Calculated properties

* InGaAs2, (110) film, about 8 Å thick, with P for the outermost As: DFT-r2SCAN E_vac − E_VBM 5.4 eV
* (010)-oriented InBiTe surface (No. 62), 8.9 Å film: DFT-HSE06 E_vac − E_VBM 4.7 eV
* AgSCO3F3 (No. 148), 2D slab, 1 layer: r2SCAN+D4 E_vac − E_VBM 7.0 eV
* ZrTi3Se8, 2D slab: DFT-r2SCAN E_vac − E_VBM 5.5 eV
* BaRhO6I (P312), (11-20) surface, 5.2 Å film: DFT-r2SCAN E_vac − E_VBM 5.7 eV
* (100)-oriented InGa4Sb5 surface (No. 82), 14.7 Å film: DFT-r2SCAN E_vac − E_VBM 4.9 eV
* (100)-oriented Rb2PdH4 surface (No. 136), 11.6 Å film: BEEF-vdW E_vac − E_VBM 4.6 eV
* (010)-oriented MgZn3O4 surface (No. 11), 6.0 Å film: DFT-r2SCAN E_vac − E_VBM 5.2 eV
* (010)-oriented B5P2AsSb2 surface (No. 44), 6.8 Å film: HISS E_vac − E_VBM 5.5 eV
* (100)-oriented Si2GeSn surface (No. 40), 8.0 Å film, hydrogen-capped: HLE17 E_vac − E_VBM 6.0 eV
* Hf2ZrS4Se2, Nb substituting for Zr in a sheet, 1 in 4: HISS E_vac − E_VBM 6.8 eV
* (11-20)-oriented rhombohedral SrUO4 surface, 5.8 Å film: DFT-r2SCAN E_vac − E_VBM 4.9 eV
* (101)-oriented SrYSe2F surface (No. 129), 7.8 Å film: DFT-PBEsol E_vac − E_VBM 4.1 eV
* PtPdSe4 (No. 12), 2D slab, 1 layer: r2SCAN+D3(BJ) E_vac − E_VBM 5.8 eV
* ZnSe (R3m), (11-20) surface, 6.0 Å film: DFT-PBEsol E_vac − E_VBM 5.9 eV [lab value: ZnSe (F-43m): ionisation energy = 6.76 eV]
* BiSF (No. 156), 2D slab, 1 layer: rev-vdW-DF2 (remark: doubtful) E_vac − E_VBM 7.2 eV
* (110)-oriented CdSiSb2 surface (No. 122), 4.5 Å film: DFT-HSE06 E_vac − E_VBM 5.3 eV
* HfSn2GeO8 (Immm), (001) surface, 10.0 Å film: DFT-PBEsol E_vac − E_VBM 6.9 eV
* Rb2AgNbS4, thin (010)-oriented layer, about 14 Å thick: HISS+SOC E_vac − E_VBM 5.7 eV
* Ca2MnBr6, 2D slab: HSE12s E_vac − E_VBM 7.9 eV
* (010)-oriented Ta2VO6 surface (No. 12), 7.4 Å film: DFT-HSE06 E_vac − E_VBM 4.2 eV
* W2S3Te (No. 12), 2D slab, 4 layers: HISS E_vac − E_VBM 4.7 eV
* Pt2STe3 (C2/m), sheet, 2 layers: HSE06+D3(BJ) E_vac − E_VBM 4.8 eV
* BiNO4 (No. 39), 2D slab, 2 layers: HSE06+D3 E_vac − E_VBM 9.3 eV
* CuI, neutral iodine vacancy in a sheet, 36-atom cell: DFT-r2SCAN E_vac − E_VBM 5.1 eV
* (11-20)-oriented KLi2As surface (No. 166), 11.0 Å film: HISS E_vac − E_VBM 4.0 eV
* (11-20)-oriented YAlCO surface (No. 166), 6.9 Å film: N12 E_vac − E_VBM 3.2 eV
* Pt2S3Se, tellurium substituting for sulfur (site 1 of 3) in a sheet, 5.56% Te: DFT-HSE06 (remark: doubtful) E_vac − E_VBM 6.5 eV
* (010)-oriented Li2ZrO3 surface (No. 65), 19.0 Å film: DFT-HSE06 E_vac − E_VBM 7.0 eV
* (010)-oriented In4GaPAs4 surface (No. 8), 6.3 Å film: HLE16 E_vac − E_VBM 6.2 eV
* (010)-oriented InAl2N3 surface (No. 9), 9.7 Å film: DFT-HSE06 E_vac − E_VBM 5.8 eV
* HfSeH2 (No. 166), 2D slab, 3 layers: r2SCAN+rVV10 E_vac − E_VBM 5.8 eV